First-principles data

1. WC-type TaC (112̄0) [P6̄m2, hexagonal], 7.6 Å thick: DFT (PBEsol) work function 4.05 eV; vs measured: TaC (Fm-3m): work function 3.8 eV
2. InNbP2Br2 [Pm]: DFT-LDA (remark: doubtful: it includes the strain energy of another functional's geometry) energy of formation -0.46 eV/atom
3. cubic Ge₃N₄ [I4̄3d, cubic], Nᵢ× center, 28-atom supercell, Ge-rich conditions: MACE-MPA-0+D3(BJ) (machine-learned potential) defect formation energy 3.56 eV
4. B2 CoAl (110), 6.0 Å thick: DFT (PBE) work function 4.83 eV